DFT results

* non-crystalline In-Ga oxide of metal composition In:Ga = 1:5, Ga atom (neighbours O at 1.84, 1.86, 1.86 and 1.90 Å; nearest metal Ga at 3.04 Å; 5.3 Å from the defect) at an O vacancy holding one H (charge 0; as H on metal; the missing O was bonded to 3 Ga; nearest metals Ga at 1.8 Å, Ga at 1.8 Å, Ga at 2.4 Å, Ga at 3.4 Å and Ga at 3.5 Å): LAK on r2SCAN geometries (remark: a learned potential made the glass; this form is never the stable one in HSE06) s-like net spin within the atom's PAW radius 0.005 electrons, atomic p spin population (PAW sphere) 0.005 electrons, d component of the site-projected spin magnetisation (PAW sphere) 0.001 electrons